Simulation summary

formula, space group, functional, result
Cs2NiPuO6, C2/m, r2SCAN+U, formation energy -1.9 eV/atom
beta-RhBi₂, -, r2SCAN+rVV10, permittivity at 633 nm (ε1) 3.5; permittivity at 633 nm (ε2) 22
Ba4NpPu3O12, R-3, r2SCAN+U, mean Bader charge (Ba) 1.58 e; mean Bader charge (Np) 2.46 e; mean Bader charge (Pu) 2.40 e; mean Bader charge (O) -1.33 e
Sc₂HfPt₃, #71, r²SCAN, resistivity times mean free path along worst axis 37.9 ×10⁻¹⁶ Ω m²